| crystal | system | theory | rise of the MgF (at 6.51 fs) [Å] | rise of the MgF (at 13.23 fs) [Å] | rise of the MgF (at 20.01 fs) [Å] | rise of the MgF (at 26.69 fs) [Å] | rise of the MgF (at 35.38 fs) [Å] | rise of the MgF (at 44.93 fs) [Å] |
|---|---|---|---|---|---|---|---|---|
| initially bare MgO(100), then modified (O replaced by 2 F: 2.8 per nm²) | recoil ejection of MgF from the surface, kick along the outward normal to the group MgF as a whole with ligands that it shared with its neighbours, which has 3 Mg-F and 1 F-Mg bonds to the surface and whose Mg is outermost, 1.41 nm² cell at 0 K, one trajectory after a recoil of 15.66 eV | r2SCAN molecular dynamics | 0.540 | 1.07 | 1.56 | 2.00 | 2.53 | 3.04 |